Computed values

[r2SCAN] rhombohedral Co2AgSn4 (R-3m): computed E_gap = 0.00 eV
[HSE06] monoclinic Cs2Zn2Si8O19 (C2): computed E_gap = 6.27 eV